HSE06 on r²SCAN+rVV10 geometries gives a 6-layer stack of BN in Ab Ca Ab Bc Ca Ab stacking (stacking listed bottom to top, anions in uppercase) (remark: not checked against measurements) a CBM weight on layer 5 from the bottom of 38 % and a CBM weight on layer 6 from the bottom of 27 %.